compound	functional	density [g/cm^3]	formation energy ΔE<sub>cp</sub> relative to the most competing phases [meV/atom]	atomization energy per atom [eV per atom]	observed
α-AlNaO<sub>2</sub>	r2SCAN	3.63	28	5.37	density = 3.61 g/cm³ (α-NaFeO2 type, high-pressure form, synthesised at 110 kbar and 900 C)